First-principles data

[HSE] Cs3AcBi2Se6 (C2/m): computed VBM–CBM gap = 2.66 eV